Task: estimate the RPBE on rescaled r²SCAN geometries result for a freestanding 1.91-nm-thick (001)-oriented thin film of RhSi in #62 (24 atomic planes, Si termination top and bottom, bulk-truncated d_12(Si–Rh) = 0.93 Å, 300 K, I ∥ [100]) (remark: not checked against measurements).
Answer: ballistic conductance per width (Fermi level shifted by -0.2 eV) 3.92 G₀/nm, ballistic conductance per width (Fermi level shifted by -0.1 eV) 2.70 G₀/nm, ballistic conductance per width (Fermi level shifted by +0.1 eV) 3.90 G₀/nm and ballistic conductance per width (Fermi level shifted by +0.2 eV) 4.87 G₀/nm

Q: What does LAK on r²SCAN+rVV10 geometries give for hexagonal 2H-WSe2 (P63/mmc) with Se sites 2.08% occupied by O (6.7×10²⁰ dopants/cm³) (neutral dopants periodically arranged in the layered bulk, cell fixed to the undoped r2SCAN+rVV10 one, spin-orbit interaction omitted) (remark: not checked against measurements)?
A: The shift on doping of the lowest level into which the conduction band edge splits is 0.028 eV, the spectral weight of the lowest level into which the conduction band edge splits is 86 %, the shift on doping of the second-lowest level into which the conduction band edge splits is 0.125 eV and the spectral weight of the second-lowest level into which the conduction band edge splits is 10 %.

Q: What does DFT-r2SCAN give for an O atom (bonded to 4 In; 3.37 Å from the defect) at an O vacancy holding two H (charge +2; as one H on metal and a hydroxyl; the missing O was bonded to 2 In and 1 Zn; nearest metals Zn at 1.9 Å, In at 2.3 Å, In at 2.5 Å, Zn at 2.7 Å and In at 3.4 Å) in amorphous indium zinc oxide with an atomic In:Zn ratio of 5:1 (remark: not checked against measurements; a learned potential made the glass; without the cell's charged background, about 0.2 eV higher per unit of positive charge; with the core hole its sign may differ)?
A: The initial-state O 1s binding-energy shift (relative to its element's mean in the defect-free film) is -0.07 eV and the initial-state O 1s binding-energy shift (relative to the same atom without the defect) is 0.00 eV.

Task: estimate the r²SCAN ΔSCF on r²SCAN+rVV10 geometries result for a C atom (bonded to 3 H and Si; one of 2 alike) of intact adsorbed SiMe2(OMe)2 on bare Cu(111) (coverage 1.14 per nm²) (remark: its lab check passed, but had no case like this; the hole is probably overscreened in this small cell).
Answer: core-level C 1s binding energy (from the Fermi level, calibrated to one measured line) 284.86 eV

Task: estimate the rev-vdW-DF2 result for one Ta atom filling a single Mo vacancy 1.1 Å beneath the Si-terminated (112) facet of tetragonal-phase MoSi2.
Answer: distance from Ta to the nearest Mo 3.24 Å

Task: estimate the HSE06 on r²SCAN geometries result for α-Ga2O3 (R-3c) doped with Si on 6.25% of the Ga sites (2.6×10²¹ cm⁻³) (neutral dopants arranged periodically, fixed undoped r2SCAN cell, without spin-orbit interaction) (remark: not checked against measurements).
Answer: band velocity relative to the undoped band's (corrected for the array's band folding, at the Fermi surface) 1.02, spectral weight kept by the unfolded band (at the Fermi surface) 97 %, share of the band on Si (at the Fermi surface) 1.4 % and share of the band on the replaced atom before doping (at the Fermi surface) 3.2 %

Q: What does ωB97M-V//ωB97X-D3(BJ) give for the gas-phase dissociative ionization e⁻ + AlMe2(NMe2) → AlMe2 + NMe2⁺ (rearranged) + 2 e⁻ (remark: not checked against measurements)?
A: The thermochemical threshold energy at 0 K is 9.90 eV.

Q: What does optB88-vdW//rev-vdW-DF2 give for HI adsorbed on I-precovered Mo(321) with 5.4 I atoms per nm² (simulation cell of 1.11 nm² in the surface plane) (remark: the same calculation in rev-vdW-DF2 missed its lab check on clean surfaces; it binds differently on the clean surface)?
A: The change in adsorption energy from the clean surface (positive if weaker) is 0.64 eV.

Q: What does harmonic transition-state theory on RPBE//rev-vdW-DF2 give for the reaction Si2H6* → 2 SiH3* on Ir(111) precovered with 2.5 Me-amd per nm² (1.61 nm² cell, Me-amd: N,N'-dimethylacetamidinate) (remark: it may split as it lands; the path may rise further; only an estimate, as no saddle converged; the reactant is unbound in this method, so this means little)?
A: The log10 of the forward rate constant in s⁻¹ (200 °C) is -2.4, the log10 of the forward rate constant in s⁻¹ (300 °C) is -0.1 and the log10 of the forward rate constant in s⁻¹ (400 °C) is 1.5.

Q: What does DFT-r2SCAN give for As-site Si at a perfect 60° dislocation with As core in AsGa in #216 (Burgers vector 1/2⟨110⟩, line along ⟨110⟩, glide plane (111), core structure: glide set, with a 5/7 ring and a single period, one defect per 16.0 Å of line) (remark: this method missed its lab check in Si; includes the potential of a charged line, which depends on the cell)?
A: The binding energy to the dislocation (positive if they attract, Fermi level at mid-gap, charge +1 at the core and -1 in the bulk) is 0.71 eV and the binding energy to the dislocation (positive if they attract, charge -1) is 0.28 eV.

Q: What does DD-r²SCAN give for the complex formed by substitutional S and an O interstitial in diamond cubic Si (μ_tot(q = +1) = 1 μB, μ_tot(q = 0) = 0 μB, q = 0 in a metastable atomic configuration) (remark: the carrier changes its orbital on the way; from an extrapolated curve; such barriers missed their lab check, and real ones can be far lower)?
A: The classical capture barrier from the configuration-coordinate curves (electron capture at charge +1) is 0.02 eV and the Marcus capture barrier (electron capture at charge +1) is 0.00 eV.

Task: estimate the DFT-r2SCAN result for an O atom (bonded to 1 Ga and 2 Zn; 3.52 Å from the defect) at interstitial H (charge -1; as H on metal; nearest metals Zn at 1.6 Å, Ga at 1.8 Å, Ga at 2.9 Å, Zn at 3.1 Å and Zn at 3.2 Å) in amorphous gallium zinc oxide with an atomic Ga:Zn ratio of 2:1 (remark: not checked against measurements; a learned potential made the glass; usually not the lowest form at this charge; without the cell's charged background, about 0.2 eV higher per unit of positive charge; with the core hole its sign may differ).
Answer: initial-state O 1s binding-energy shift (relative to its element's mean in the defect-free film) -1.06 eV and initial-state O 1s binding-energy shift (relative to the same atom without the defect) 0.04 eV

Q: What does rev-vdW-DF2 give for the band of the rock of CH3 bonded to O (4 modes per cell) at the reacting site after the step N-H* + SiPh(OMe)3 → N-SiPh(OMe)2* + MeOH on (0001) surface of β-Si3N4 bearing 6.0 NH2 and 6.0 NH per square nanometer (lateral cell size 1.5 nm²) (remark: such values missed their lab check in r2SCAN+rVV10; the product may have lower forms)?
A: The harmonic wavenumber (intensity-weighted mean) is 1162 cm-1.

Q: What does DFT-r2SCAN give for Ru diffusing by the vacancy mechanism in Al3Ni2 in #164 (on the Al sublattice, in a pair with one Al vacancy) (remark: not checked against measurements; the host rearranges differently round the pair and the lone vacancy; in the lowest pair an atom of Ni has filled the Al vacancy and left its own site empty)?
A: The solute-vacancy binding energy (positive if they attract) is 0.45 eV.

Task: estimate the DFT-r2SCAN result for Si on C's site next to a vacancy of C in 4H-SiC in P63mc (on the hexagonal site of C and the quasi-cubic site of C, net spin 1 μB at charge +1 and 0 μB at charge 0, in a metastable form at charge +1) (remark: such barriers missed their lab check, and real ones can be far lower).
Answer: classical capture barrier from the configuration-coordinate curves (electron capture at charge +1) 0.92 eV, Marcus capture barrier (electron capture at charge +1) 0.61 eV, classical capture barrier from the configuration-coordinate curves (hole capture at charge 0) 0.20 eV and Marcus capture barrier (hole capture at charge 0) 0.10 eV

Task: estimate the DFT-HSE06 result for Ga on Hf's site near the interface of amorphous HfO2 on amorphous In3GaZn2O8 (5.8 Å into the amorphous HfO2 from interface 2, at a site bonded to 6 O) (remark: one site in one model; a metastable level; this method missed its lab check).
Answer: transition level above valence band of amorphous In3GaZn2O8 (0/-1) 1.01 eV, transition level below conduction band of amorphous In3GaZn2O8 (0/-1) 1.25 eV, transition level above valence band of amorphous HfO2 (0/-1) 0.92 eV and transition level below conduction band of amorphous HfO2 (0/-1) 4.64 eV

Task: estimate the r²SCAN+rVV10 result for Cd-doped wurtzite ZnO with Cd on 8.33% of cation sites ((0001) thin film under +2% biaxial strain, one quasirandom Zn44Cd4O48 supercell, monodomain state) (remark: not checked against measurements).
Answer: piezoelectric constant e33 1.69 C/m², piezoelectric constant e31 -0.52 C/m², piezoelectric constant e15 -0.45 C/m² and piezoelectric constant e31,f of a clamped film -1.62 C/m²

Q: What does DD-RSH-CAM give for interstitial Fe in Pb2ZrTiO6 in R3m (remark: a lower state may be missing; less sure for a partly filled d or f shell; this method missed its lab check)?
A: The transition level above valence band (+5/+3) is 0.40 eV, the transition level below conduction band (+5/+3) is 4.02 eV, the transition level above valence band (+3/+2) is 2.36 eV, the transition level below conduction band (+3/+2) is 2.05 eV, the transition level above valence band (+2/0) is 3.21 eV and the transition level below conduction band (+2/0) is 1.21 eV.

Q: What does rev-vdW-DF2 give for H adatom on Si-terminated IrSi(011) (axes b < a < c) at an F precoverage of 5.7 nm⁻² (simulation cell of 1.57 nm² in the surface plane) (remark: this method missed its lab check on clean surfaces; the surface itself rearranges; an adsorbed state may be short-lived; the layer has a lower arrangement that the search missed)?
A: The formation energy (against H2(g)) is -0.69 eV and the change in adsorption energy from the clean surface (positive if weaker) is -0.32 eV.

Task: estimate the DFT-HSE06 result for Ag substituting for Ge in argutite (GeO2) (charge -1, spin 1, about D2h symmetry, nucleus: Ge with 6 O at 1.82 to 1.93 Å, 2.91 Å from the atom with the most spin, mean of 2 alike) (remark: the isotropic part lacks core polarization).
Answer: isotropic ⁷³Ge hyperfine coupling a 5.25 MHz and axial ⁷³Ge hyperfine coupling b (A∥ = a + 2b) -0.06 MHz

Task: estimate the DFT-HSE06 result for the complex formed by La substituting for Hf and a Li interstitial in monoclinic HfO2 in #14 (charge +2, spin 1, about C1 symmetry, nucleus: O with 3 Hf at 2.11 to 2.26 Å, 1 O at 2.22 Å and 1 Li at 2.26 Å, 2.22 Å from the atom with the most spin).
Answer: isotropic ¹⁷O hyperfine coupling a -32.1 MHz, axial ¹⁷O hyperfine coupling b (A∥ = a + 2b) -33.9 MHz, quadrupole coupling eQVzz/h of ¹⁷O -7.00 MHz, field-gradient asymmetry η 0.23, net spin on the atom (in its Voronoi cell) 0.419 electrons and net s spin on the atom (in its PAW sphere) 0.011 electrons

Q: What does PBEsol on HSE06 geometries give for an O vacancy (charge 0; 3.5 Å into the amorphous HfO2 from the SiO2/HfO2 interface nearest the channel's upper face; nearest its centre are Hf at 2.0 Å, Hf at 2.1 Å and O at 2.1 Å) in a stack of Si(110)/SiO2/HfO2 stack (remark: atoms' shifts narrowly missed their lab check; one small model of the interface)?
A: The initial-state O 1s binding-energy shift caused by the defect (one atom 2.9 Å from the defect's centre, the lower in value of 2 sorts there) is -0.08 eV, the initial-state O 1s binding-energy shift caused by the defect (one atom 2.9 Å from the defect's centre, the higher in value of 2 sorts there) is -0.02 eV, the initial-state O 1s binding-energy shift caused by the defect (one atom 3.0 Å from the defect's centre) is -0.05 eV, the initial-state O 1s binding-energy shift caused by the defect (mean over 2 atoms 3.1 Å from the defect's centre) is 0.01 eV, the initial-state Hf 4f binding-energy shift caused by the defect (one atom 3.3 Å from the defect's centre) is -0.01 eV and the initial-state O 1s binding-energy shift caused by the defect (one atom 3.3 Å from the defect's centre) is -0.03 eV.

Q: What does RPBE on r²SCAN geometries give for Pd substituting for Al in AlIr in #221 (remark: not checked against measurements; may not be converged with the cell's size)?
A: The solution energy (against bulk Pd and bulk Al) is 1.85 eV.

Q: What does r²SCAN ΔSCF give for a Zn atom (with a share of the trapped electrons; neighbours O at 1.93, 2.01 and 2.09 Å; nearest metal In at 2.62 Å; 4.12 Å from the defect) at interstitial H (charge -1; as a hydroxyl; nearest metals Ga at 2.4 Å, In at 2.5 Å, Ga at 2.5 Å, Zn at 2.6 Å and Zn at 2.6 Å) in amorphous InGaZnO_x (In/Ga/Zn molar ratio 5/1/6) (remark: not checked against measurements; a learned potential made the glass; it may ionize in a larger cell; metals trap two of the electrons, and in HSE06 such forms are almost never as stable as charge +1; includes a lasting rearrangement of the glass; without the cell's charged background, about 0.2 eV higher per unit of positive charge)?
A: The core-level Zn 2p binding-energy shift (relative to its element's mean in the defect-free film) is -0.24 eV.

Q: What does DFT-r2SCAN give for O-vacancy-assisted migration of O-site C in zircon-type HfO4Si (path: the lowest for long-range travel along one line, charge -2) (remark: a rival form or path lies close; not checked against measurements)?
A: The lowest principal value of the saddle's elastic dipole less the ground state's orientation average (positive if it expands the crystal) is 5.5 eV, the middle principal value of the saddle's elastic dipole less the ground state's orientation average (positive if it expands the crystal) is 9.5 eV and the highest principal value of the saddle's elastic dipole less the ground state's orientation average (positive if it expands the crystal) is 19.8 eV.

Task: estimate the G0W0@ωB97X-D3(BJ)//ωB97X-D3(BJ) result for gaseous Cu(acac)(NMe3) (name: (acetylacetonato)(trimethylamine)copper) (remark: not checked against measurements).
Answer: binding energy of occupied level 19 (counted from the highest, with levels of like energy grouped) 15.5 eV, binding energy of occupied level 20 (counted from the highest, with levels of like energy grouped) 16.6 eV, binding energy of occupied level 21 (counted from the highest, with levels of like energy grouped) 16.6 eV, binding energy of occupied level 22 (counted from the highest, with levels of like energy grouped) 17.2 eV, binding energy of occupied level 23 (counted from the highest, with levels of like energy grouped) 18.5 eV and binding energy of occupied level 24 (counted from the highest, with levels of like energy grouped) 20.5 eV

Task: estimate the DFT-r2SCAN result for Re on Ga's site in β-Ga2O3 in C2/m (on the Ga site with 6 O neighbours at a mean 2.00 Å, net spin 0 μB at charge +4 and 1 μB at charge +3, in a metastable form at charge +4) (remark: one charge would lose its carrier to a band; such values missed their lab check).
Answer: relaxation energy (charge +4, from the geometry of charge +3) 0.86 eV, Huang Rhys factor (charge +4, from the geometry of charge +3) 20, effective phonon energy (charge +4, along the +4/+3 configuration coordinate) 34 meV, relaxation energy (charge +3, from the geometry of charge +4) 0.95 eV, Huang Rhys factor (charge +3, from the geometry of charge +4) 22 and effective phonon energy (charge +3, along the +4/+3 configuration coordinate) 36 meV

Task: estimate the HSE06 on r²SCAN geometries result for an O atom (bonded to 2 In and 1 Ga; 3.08 Å from the defect) at an O vacancy holding one H (charge +1; as H on metal; the missing O was bonded to 1 In and 2 Ga; nearest metals Ga at 1.7 Å, In at 2.2 Å, Ga at 2.4 Å, In at 3.2 Å and Ga at 3.6 Å) in amorphous indium gallium oxide with an atomic In:Ga ratio of 1:2 (remark: such values missed their lab check; a learned potential made the glass).
Answer: quadrupole coupling C_Q of ¹⁷O 5.28 MHz

Q: What does r²SCAN on HSE06 geometries give for Ga substituting for P in zinc-blende InP in #216 (charge 0, spin 1, about C3v symmetry, nucleus: Ga with 4 In at 2.54 to 2.69 Å, part of the defect and with the most spin) (remark: the ground state is unsure)?
A: The net spin on the atom (in its Voronoi cell) is 0.600 electrons.

Q: What does r²SCAN on PBEsol geometries give for randomly placed Ti atoms on Al sites in RhAl in Pm-3m (2.8 per 100 lattice sites, or 6% of the Al sites)?
A: The density of states at the Fermi level is 0.27 states/(eV atom).

Task: estimate the TASK on r²SCAN+rVV10 geometries result for a ZrN(001)/Pca2_1-Hf0.5Zr0.5O2(001)/ZrN(001) capacitor under short-circuit boundary conditions (thickness: 8 cation planes, alloy: ordered, electrodes: ZrN (B1) strained to the film, model: abrupt single-domain, P reference: cubic fluorite) (remark: the same calculation in HSE06 missed its lab check).
Answer: electron barrier (interface that the polarization points away from) 1.32 eV, electron barrier (interface that the polarization points toward) 1.31 eV, hole barrier (interface that the polarization points away from) 4.02 eV and hole barrier (interface that the polarization points toward) 4.03 eV

Q: What does DFT (LDA) give for perovskite SrTiO3 with 4 Pb for Sr in 8 formula units (one quasi-random cell, stress-free, space group P42mc, pseudocubic axes a ≤ b ≤ c) (remark: not checked against measurements; omits the quantum motion that keeps real SrTiO3 non-polar; includes local shifts around the defects)?
A: The mean polar displacement of Ti along a is 0.000 Å, the mean polar displacement of Ti along b is 0.000 Å and the mean polar displacement of Ti along c is 0.170 Å.